## Pd3Au2Al [Cmmm], Zn substituting for Pd (13-fold site), 5.56% Zn
vdW-DF3-opt1 results
DOS within ~0.4 eV of EF: 0.299 states/eV per atom

## Bi3Sc8AsTe4 [R-3m], neutral Bi on the Te site (site 2 of 2), cell size N_atoms = 32
r²SCAN+SOC results
DOS within ~0.4 eV of EF: 0.512 states/eV per atom

## Pt8Ir (110) surface [I4/mmm], 5.9 Å slab
hybrid DFT (HSE06) results
work function Φ: 5.75 eV

## ordered Zr0.75Ti0.25Te2 [R-3m], ultrathin sheet, number of layers: 3
r²SCAN+D3(BJ) results
remark: doubtful
DOS within ~0.2 eV of EF: 0.209 states/eV per atom

## Ni2Co3Si5 (110) surface [P4/mmm], 3.9 Å slab
hybrid DFT (HSE06) results
remark: doubtful
DOS within ~0.2 eV of EF: 0.321 states/eV per atom

## MnK4Cl6 [Im-3m], S substituting for Cl, 1 in every 18 substituted
PBEsol+DMFT results
largest screened d-shell local moment in the paramagnetic phase: 4.870 Bohr magnetons
largest instantaneous d-shell moment m_inst: 4.883 Bohr magnetons

## Al4Fe8U [I4/mmm]
DFT-PBEsol results
remark: doubtful
DOS within ~0.4 eV of EF: 1.115 states/eV per atom
spin polarization near the Fermi level: -18.51 %
maximum site-projected spin moment: 1.718 Bohr magnetons

## In2Sb2Se3Te3 [P1], ultrathin sheet, layer count 1
PBEsol+D3(BJ) results
remark: doubtful: it includes the strain energy of another functional's geometry
formation energy: -0.09 eV/atom

## WZrO4 [I41/amd]
hybrid DFT (HSE06) results
remark: doubtful: it includes the strain energy of another functional's geometry
formation energy: -2.38 eV/atom

## Al2Ga6N5P3 [Pm], neutral Ga-site vacancy (site 2 of 6), pure-element reservoirs, 32-atom supercell
r²SCAN+rVV10 results
remark: doubtful
defect formation energy: 5.50 eV

## PdCa3Ba [Pm-3m], neutral Ba-site vacancy, pure-element reservoirs, 40-atom supercell
r²SCAN+SOC results
remark: doubtful: it includes the strain energy of another functional's geometry
defect formation energy: 0.98 eV

## Al5Ag3 [P2/m], neutral Al-site vacancy (next to 3 Ag and 9 Al), 32-atom host supercell, Ag-rich regime
PET-MAD-S 1.6 (machine-learned potential) results
defect formation energy: 0.78 eV

## PtRhSi [F-43m], Ir substituting for Pt, 1 in every 8 substituted
r²SCAN+rVV10 results
substitutional energy: 0.54 eV

## Ti4Hf4C5 [R3m], P substituting for C (site 3 of 3), 1 in every 10 substituted
hybrid DFT (HSE06) results
substitutional energy: -0.42 eV

## NiCu3 [C2/m]
BLYP results
DOS within ~0.4 eV of EF: 0.458 states/eV per atom

## Al2Ga5Sb7 [R3m], neutral Ga-site vacancy (site 4 of 5), cell size N_atoms = 42
HSE12 results
remark: doubtful: a hybrid seldom loses a moment, so this one has probably kept a false state from its start
calculated largest spacing between adjacent energy levels near the Fermi level: 0.261 eV
calculated occupied-unoccupied gap: 0.000 eV
net magnetic moment of the simulation cell (spin only): 0.000 Bohr magnetons
maximum site-projected spin moment: 0.000 Bohr magnetons